MoO2Cl2 adsorbed on a full inhibitor layer of CF3COOH (bound by CF3COOH + OH* → C2O2F3* + H2O; 3.4 per nm²) on a-SiO2 (4.1 OH/nm²) (1.45 nm² cell, gas at 10 Pa) was studied in transition-state theory on r2SCAN+rVV10 (remark: not checked against measurements; one patch of a glass that a learned potential made; the slab has a lower form; with estimated vibrations), where its log10 of the equilibrium fractional coverage by the intact molecule, ignoring reactions (400 °C) equals -9.4.

Within transition-state theory on r2SCAN+rVV10, tetrakis(dimethylamido)molybdenum adsorbed on a full inhibitor layer of acetylacetone (enol) (bound by Hacac + NH2* → C5H7O2* + NH3; 3.4 per nm²), less one molecule per cell, on amorphous Si3N4 surface with 4.3 NH2 nm⁻² and 4.3 NH nm⁻² (1.16 nm² cell, gas at 10 Pa) (remark: not checked against measurements; one patch of a glass that a learned potential made; the slab has a lower form; with estimated vibrations) is found to have a log10 of the equilibrium fractional coverage by the intact molecule, ignoring reactions (250 °C) of -6.0.

MoF6 adsorbed on a full inhibitor layer of acetic acid (bound by AcOH → C2H3O2* + ½ H2; 7.4 per nm²) on clean (110) surface of tungsten (1.48 nm² cell, gas at 10 Pa) was studied in transition-state theory on rev-vdW-DF2//r2SCAN+rVV10 (remark: not checked against measurements; each molecule is taken to wait as the bound ion; the adsorbed precursor is ionized, so this holds only at about one per cell; with estimated vibrations), where its log10 of the equilibrium fractional coverage by the intact molecule, ignoring reactions (400 °C) equals -1.3.

MoCl5 adsorbed on a full inhibitor layer of pyridine (bound by pyridine → pyridine*; 2.5 per nm²) on clean (0001) surface of ruthenium (1.57 nm² cell, gas at 10 Pa) was studied in transition-state theory on r2SCAN+rVV10 (remark: not checked against measurements; with estimated vibrations), where its log10 of the equilibrium fractional coverage by the intact molecule, ignoring reactions (400 °C) equals 0.0.

Within transition-state theory on optB88-vdW//r2SCAN+rVV10, MoO2Cl2 adsorbed on a full inhibitor layer of butyl(dimethylamino)dimethylsilane (bound by SiMe2(nBu)(NMe2) + H* → SiC6H15* + C2H7N; 2.7 per nm²), less one molecule per cell, on a-Al2O3 (7.2 OH/nm²) (1.11 nm² cell, gas at 10 Pa) (remark: not checked against measurements; one patch of a glass that a learned potential made; the reference layer relaxed to a lower form; the slab has a lower form; with estimated vibrations) is found to have a log10 of the equilibrium fractional coverage by the intact molecule, ignoring reactions (400 °C) of -6.9.